Computed values

Q: What does HSE06//r2SCAN+rVV10 give for a single Cl adatom on bare GaN(10-10) (remark: the same calculation in r2SCAN+rVV10 missed its lab check on barriers)?
A: The adatom migration barrier for hopping in the second most favourable direction is 1.606 eV.